Simulation summary

r²SCAN with spin–orbit coupling predicts that hole-type charge carriers in monoclinic ZnH₂Se₂O₈ (P2₁/c, monoclinic) (remark: The holes are so heavy that they may hop rather than move in bands, which the calculation assumes) has a Seebeck coefficient at 900 K and a carrier concentration of 1e+18 cm⁻³ of 857 μV K⁻¹, a Seebeck coefficient at 900 K and a carrier concentration of 1e+19 cm⁻³ of 659 μV K⁻¹, a Seebeck coefficient at 900 K and a carrier concentration of 1e+20 cm⁻³ of 461 μV K⁻¹ and a Seebeck coefficient at 900 K and a carrier concentration of 1e+21 cm⁻³ of 262 μV K⁻¹.

r²SCAN with spin–orbit coupling gives hole-type charge carriers in monoclinic strontium titanium oxide SrTi₂O₅ (C2, monoclinic) a Seebeck coefficient at 900 K and a carrier concentration of 1e+18 cm⁻³ of 752 μV K⁻¹, a Seebeck coefficient at 900 K and a carrier concentration of 1e+19 cm⁻³ of 553 μV K⁻¹, a Seebeck coefficient at 900 K and a carrier concentration of 1e+20 cm⁻³ of 354 μV K⁻¹ and a Seebeck coefficient at 900 K and a carrier concentration of 1e+21 cm⁻³ of 149 μV K⁻¹.